## C2H5 on CH2CHCHCH2-precovered Mo(110) (1.8 CH2CHCHCH2/nm²), in-plane cell area 1.12 nm²
rev-vdW-DF2 results
remark: the layer has a lower arrangement that the search missed
shortest bond from adsorbate C to surface Mo: 2.27 Å
shortest bond from adsorbate H to surface Mo: 2.08 Å
longest C-H bond length within the adsorbate: 1.15 Å
C-C bond length within the adsorbate: 1.52 Å